DFT results

Si4 Ta1 Ti1 (F222, No. 22), 1:1 superlattice by DFT (LDA) -> density of states within about 0.4 eV of the Fermi level 0.286 states/eV per atom
Ge2 Ir3 (P-3m1, No. 164) by DFT-r2SCAN -> formation energy -0.19 eV per atom
Ca1 Cu4 O6 Pb1 (P2₁/m, No. 11), 2:2 superlattice by DFT-r2SCAN -> mean distance from Ca to its 6 nearest neighbours 2.420 Å, mean distance from Pb to its 6 nearest neighbours 2.544 Å
Hf4WRu (P4/mmm) by MACE-MPA-0 (machine-learned potential) -> volume 19.4 Å³ per atom